Calculations on cubic V3NbC4 [No. 221] with PET-OMat-S (machine-learned potential) yield a shear modulus (Hill average) of 188.1 GPa, a Young's modulus (Hill average) of 458.4 GPa, an elastic constant C11 of 573.2 GPa, an elastic constant C12 of 120.5 GPa and an elastic constant C44 of 166.2 GPa. With DFT (PBEsol), we obtain for cubic ZrLu3S4 [No. 221] a volume of 18.3 Å³ per atom.